First-principles data

DFT (r2SCAN) run on alpha-quartz SiO2 [P3221], Ge on Si's site next to interstitial H, charge +1, atom: Ge with 4 O at 1.70 to 1.89 Å, part of the defect finished: ground-state q_Bader(Ge) = 2.56 e
LAK on r2SCAN geometries run on amorphous multicomponent oxide with In, Ga and Zn cations in a mole ratio of 1:4:1, Ga atom (bonded to 6 O; to 5 O without the defect; 3.53 Å from the defect) at interstitial H (charge -1; as a hydroxyl; nearest metals Ga at 2.4 Å, Ga at 2.4 Å, Ga at 2.4 Å, Ga at 2.5 Å and Ga at 2.8 Å) (remark: such values missed their lab check; a learned potential made the glass; it may ionize in a larger cell; metals trap two of the electrons, and in HSE06 such forms are almost never as stable as charge +1) finished: ⁷¹Ga NMR quadrupolar coupling parameter C_Q = -14.9 MHz
HSE06 + Boltzmann transport with a constant relaxation time run on CaZn11 [I41/amd], r2SCAN structure (remark: the same calculation in r2SCAN missed its lab check on Hall coefficients for a constant mean free path; the mean Hall coefficient's sign depends on the scattering that is assumed) finished: initial slope dρ_H/dB of the ordinary Hall resistivity for B ∥ a at 295 K (negative if electron-like) = -2.99 ×10⁻¹⁰ m³/C, low-field ordinary RH (295 K, H ∥ c) = 0.101 ×10⁻¹⁰ m³/C, 295 K ordinary Hall coeff. (low field, avg. over directions, − for electrons, + for holes) = -1.96 ×10⁻¹⁰ m³/C
rev-vdW-DF2 run on CH2N adsorbed on the Al/Sc-terminated Al3Sc(111) surface finished: minimum adsorbate–surface C–Sc distance = 2.45 Å, minimum adsorbate–surface N–Al distance = 1.94 Å, minimum adsorbate–surface N–Sc distance = 2.29 Å, adsorbate C–H bond length = 1.09 Å, adsorbate C–N bond length = 1.35 Å
r2SCAN on r2SCAN+rVV10 geometries run on hydroxylated monoclinic ZrO2 (-111) facet with 4.5 μ-OH groups per nm², Si atom (in C3H7Cl2Si; bonded to C and 2 Cl, and to 2 O of the surface) of reacted Si(nPr)Cl3 (split into C3H7Cl2Si (on O and Zr) and Cl (on Zr)), coverage 0.75 per nm² (remark: other products may be lower) finished: Bader atomic charge q(Si) in the electronic ground state = 2.94 e, final-state partial charge on Si from Bader analysis, including the charge of the core hole = 2.36 e, change in adsorbate Bader electron population from the ground state to the core-hole state (overestimates electron transfer) = 0.42
rev-vdW-DF2 run on the reaction Ni(cyclo[CCHCHCHCH])(Cp)* → Ni(Cp)* + cyclo[CCHCHCHCH]* on Ni-terminated δ-Ni2Si(100) (axes b < a < c) finished: Ni–C distance in the transition state, breaking bond = 2.55 Å, imaginary frequency of the transition state (magnitude, rigid slab) = 57 1/cm, q_ads(TS), net Bader charge = -0.94 e, zero-point vibrational energy correction to the forward reaction barrier = -0.05 eV
DFT (r2SCAN) run on amorphous In-Ga-Zn oxide (In:Ga:Zn = 4:1:1), In atom (bonded to 5 O; 3.48 Å from the defect) at an O vacancy (charge +2; the missing O was bonded to 3 In and 1 Ga; nearest metals Ga at 2.1 Å, In at 2.5 Å, In at 2.5 Å, In at 2.6 Å and Zn at 2.8 Å) (remark: such values missed their lab check, which had only other elements; a learned potential made the glass; the sign means little, as η is near 1) finished: nuclear quadrupole interaction constant C_Q(¹¹⁵In) = -194 MHz, quadrupolar asymmetry parameter ηQ = 0.99
r2SCAN + T-matrix and Boltzmann transport run on magnesium oxide (MgO), S(O), neutral, 1e20 defects/cm³ (remark: this method missed its lab check) finished: phonon thermal conductivity at 300 K with mean free paths limited to 20 nm by boundary scattering = 16.0 W/m·K, phonon thermal conductivity at 300 K with mean free paths limited to 100 nm by boundary scattering = 25.0 W/m·K, phonon thermal conductivity at 300 K with mean free paths limited to 1000 nm by boundary scattering = 34.1 W/m·K
r2SCAN ΔSCF on r2SCAN+rVV10 geometries run on surface-hydroxylated m-HfO2(-111) (2.3 OH_t and 2.3 OH_br per nm²), O atom (bonded to C and Si) of intact adsorbed (3-aminopropyl)triethoxysilane, coverage 0.76 per nm² (remark: its lab check passed, but had no case like this; partly dissociated, with a bond stretched by over 18%; a bond of the surface opens) finished: O 1s core ionization energy (relative to the vacuum level of the surface with no adsorbate, calibrated using one experimental peak) = 536.54 eV, O 1s chemical shift referenced to the substrate's own O 1s line = 1.34 eV, initial-state contribution to the substrate-referenced oxygen 1s binding-energy shift = 0.13 eV, final-state contribution to the O 1s core-level shift relative to the substrate peak = 1.21 eV
ωB97M-V//ωB97X-D3(BJ) run on the gas-phase dissociation 4-CF3C6H4NH2 → C6H6N (SMILES Nc1cc[c]cc1) + CF3, parent molecule: 4-(trifluoromethyl)aniline (remark: not checked against measurements) finished: 0 K bond dissociation energy = 4.95 eV
DD-r2SCAN run on IGZO (InGaZnO4) [P2/m, monoclinic], F(O)–F(i), with its cations ordered, in its lowest form at each charge (remark: not checked against measurements) finished: defect relaxation volume for q = 0 = 10.0 Å³, slope of the defect formation energy versus biaxial strain in the (001) plane (tensile positive) for charge state 0 = -236 meV/%, formation energy change per unit tensile strain under [100] uniaxial stress, defect charge 0 = -57 meV/%
optB88-vdW//rev-vdW-DF2 run on Cl-precovered Rh(111) (4.0 Cl per nm²) with adsorbed SiH4, 1.01 nm² cell (remark: the same calculation in rev-vdW-DF2 missed its lab check on clean surfaces; an adsorbed state may be short-lived; it may split as it lands) finished: adsorption energy ΔE_ads (exothermic negative) = -0.53 eV
ωB97X-D3(BJ) run on gaseous Al(SiCl3)Cl2⁺, doublet, rearranged, cation of: dichloro(trichlorosilyl)aluminium finished: zero-point energy = 0.263 eV, harmonic frequency of the softest vibrational mode = 21 1/cm, highest harmonic vibrational frequency = 726 1/cm
r2SCAN ΔSCF on r2SCAN+rVV10 geometries run on clean Ir(111), Br atom (bonded to 3 Ir of the surface) of reacted HBr (split into Br (on Ir) and H (on Ir)), coverage 0.98 per nm² (remark: other products may be lower) finished: binding energy of the Br 3d5/2 photoemission line (zero at the Fermi level, calibrated using one measured line) = 69.24 eV
rev-vdW-DF2 run on SiH2* dissociation to SiH* + H* at the (110) surface of molybdenum (remark: this method missed its lab check) finished: forward barrier Ea,fwd, referenced to the adsorbed reactant = 0.16 eV
ωB97M-V/SMD//B3LYP-D4 run on aqueous-phase oxidation of Si(SiH3)2(OH)-SiH3 (a model cluster for silicon) by HO2⁻ at the Si-Si bond, no further explicit waters, etchant at 1 mol/L, an alternative to the lowest path found, multistep oxidation (remark: this method missed its lab check; rough, as a constrained structure stands in for a saddle; with so few waters the separated reactants lie too high, so the etchant seems too reactive) finished: Gibbs free energy of activation ΔG‡ at 25 °C for the greatest climb from the reactants or any previously reached minimum = 42.5 kJ mol⁻¹